First-principles data

ZrSnHf2Si4O16 (space group Immm, No. 71), V_Si^0 defect (site 2 of 2), 24-atom supercell, referenced to the pure elements by MACE-MPA-0 (machine-learned potential) → E_f 12.10 eV
Li2CuP (space group P63/mmc, No. 194), Cd_Li defect, 1 out of 16 by GGA-PBEsol → density of states N(E) averaged over approximately E_F ± 0.4 eV 0.099 states/eV per atom
MgCaO2 (space group R-3m, No. 166), Li_Ca defect, 1 out of 7 by GGA-PBEsol → cell parameter a 3.152 angstrom, unit-cell parameter c 15.58 angstrom, mean distance between the dopant and its 6 nearest neighbours 2.306 angstrom, relative variation of the volume per atom -2.240 %
In2Ga2AlAs2P3 (space group Cm, No. 8) by PBEsol+D3(BJ) → average electron effective mass 0.07 m_0
WTiSiGe (space group Pmm2), Mo substituting for W, 1 in 8 by r²SCAN → density of states N(E) averaged over approximately E_F ± 0.4 eV 0.420 states/eV per atom
NiCuAl2 (110) surface (space group P4/mmm, No. 123), film 10.2 angstroms in thickness by WC → workfunction 4.73 eV
BAl2P2As (100) surface (space group Imm2, No. 44), film 7.3 angstroms in thickness by SCAN → E_vac − E_CBM 4.57 eV
YInSc4N6 (space group Cmmm, No. 65), V_N^0 defect (site 2 of 4), 24-atom supercell, referenced to the pure elements by LDA → E_f 2.30 eV